We ran DFT-r2SCAN on magnesium hafnate (R3c, rhombohedral) and found that its net magnetic moment is 0.0 μB/atom.